Simulation summary

| compound | symmetry | theory | result |
|---|---|---|---|
| Zr3NiSi3 | C2/m, #12 | LDA (VWN) | N(E) within ~0.4 eV of EF 0.502 states/eV per atom |
| YScIn2N4 | P4mm, #99 | GGA-PBEsol | C33 297.5 GPa; C44 119.4 GPa; ν (Hill average) 0.247; polycrystalline longitudinal sound velocity 6.868 km/s; vt (polycrystal) 3.981 km/s; Debye temperature from elastic constants 563.8 K |